| compound | case | functional | remark | mean energy of the As p level in the conduction band above the valence band edge [eV] | bottom of the As p level in the conduction band (above the valence band edge) [eV] | E_top of the As p conduction-band level, E − E_VBM [eV] | filling of the As p level in the conduction band [%] | share on As of the As p level in the conduction band [%] |
|---|---|---|---|---|---|---|---|---|
| InGaZnO4:As (R3m, 11.1% substitution on the Ga site, [As] = 1.4×10²¹ cm⁻³) | ordered uncharged dopants of point symmetry m, crystal with separate gallium and zinc layers, r2SCAN-optimized lattice of the undoped material, spin-orbit effects ignored | TASK on r2SCAN geometries | not checked against measurements; another form is close in energy, and other methods may prefer it | 5.07 | 4.88 | 5.40 | 0.0 | 36 |